Computed values

Compound, Symmetry, System, Method, Remark, Result, observed
rhombohedral InAlS3, R-3, "Sn-on-Al substitution (Sn_{Al}), 1 in 6", r2SCAN, doubtful: it includes the strain energy of another functional's geometry, substitution energy E_sub 2.8 eV, -
InGaAsSb, P3m1, "(11-20) surface, 6.4 Å film", AM05, doubtful: it includes the strain energy of another functional's geometry, specific surface energy 0.3 J/m2, -
ZrGa2-type TiAl2, -, "neutral vacant Ti site (Vac_{Ti}), 36-atom cell, Ti-rich", BLYP, doubtful: it includes the strain energy of another functional's geometry, formation enthalpy 1.3 eV, -
rock-salt YSb, Fm-3m, "(001) surface, 12.2 Å film", PBEsol, -, mean nearest-neighbor separation 3.019 Å; slab thickness between the outermost nuclei 9.429 Å; shortest interatomic contact 2.977 Å, -
TiSn4S10, -, sheet, r2SCAN, -, electron affinity 5.8 eV, -
rock-salt ZnO, -, "S-on-O substitution (S_{O}), 1 in 16", BLYP, -, calculated maximum gap around the Fermi energy 0.783 eV; calculated energy of the lowest unoccupied state relative to the highest occupied state 0.783 eV, "undoped ZnO (wurtzite, P63mc): band gap = 3.35 eV (300 K, direct)"
Cd2HgSeTe2, P3m1, "(11-20) surface, 6.8 Å film", PBEsol, -, electron affinity 4.1 eV, -
tetragonal HfTi2N3, I4/mmm, -, optB88-vdW, -, "near-Fermi-level density of states (DOS, window half-width ≈ 0.4 eV) 0.391 states/eV per atom", -
rhombohedral ordered ScIn0.5Ga0.5O3, R3, "neutral vacant Sc site (Vac_{Sc}) (site 2 of 2), 40-atom cell", HSE06, -, calculated maximum gap around the Fermi energy 2.488 eV; calculated energy of the lowest unoccupied state relative to the highest occupied state 1.662 eV; net spin magnetization integrated over the cell 3 Bohr magnetons; largest local magnetic moment (spin contribution) 0.665 Bohr magnetons, -
trigonal ordered In0.5Ga0.5S, P3m1, "sheet, 3 layers", HSE06@PBE, doubtful, electron affinity 4.1 eV, -
L10 PdAu, P4/mmm, "Li substituting for Pd, 1 in 16", PBEsol, doubtful, "near-Fermi-level density of states (DOS, window half-width ≈ 0.4 eV) 0.642 states/eV per atom", -
rhombohedral BiSbTe2Se, R3m, -, LDA, doubtful: the gap is so narrow that the bands may be crossed or inverted, calculated lowest direct band-gap energy E_dir 0.112 eV, -
CrNbSe4, Pmn21, -, PBE, doubtful: it includes the strain energy of another functional's geometry, formation energy per atom -0.7 eV per atom, -
α-GeSe, Pnma, "sheet, 4 layers", rev-vdW-DF2, doubtful, cleavage energy Ecl 0.5 J/m2, -
WC-type TaC, -, "(11-20) slab, 7.6 Å film", PBEsol, -, E_vac − EF 4.0 eV, TaC (Fm-3m): work function = 3.7 eV (vacuum work function)
orthorhombic MgGeN2, Pna21, "(010) surface, 6.6 Å film", PBEsol, -, IP 5.5 eV, -
Ti2AlN MAX phase, -, "(11-20) slab, 4.5 Å film", r2SCAN, -, E_vac − EF 3.7 eV, -
triclinic MnS2, P-1, -, PBE, doubtful: the gap is so narrow that the bands may be inverted, directionally averaged hole effective mass (harmonic mean) 1.137 m_e, -
HfPt2Se5Te, Cm, -, PBE+D3(BJ), -, calculated band-gap energy 0.0 eV, -
CoAg, -, "(11-20) film, about 8 Å thick, with Pd for the outermost Ag", PBEsol, -, magnetic moment per atom 0.9 μB/atom, -
cubic ReSTe, F-43m, -, PBE, doubtful: the gap is so narrow that the bands may be crossed or inverted, calculated lowest direct band-gap energy E_dir 0.688 eV, -
cubic Y4CaCdSe8, F-43m, -, PBE, -, directionally averaged hole effective mass (harmonic mean) 0.518 m_e; mixing energy relative to Y2CaSe4 and Y2CdSe4 in the Fd-3m structure 1.412 meV per atom, -
tetragonal InGa2Bi3, I-4m2, "(100) slab, 9.3 Å film", PBE, -, electron affinity 4.0 eV, -
rhombohedral Bi2S3, R-3m, "sheet, 3 layers", LDA, -, electron affinity 5.7 eV, -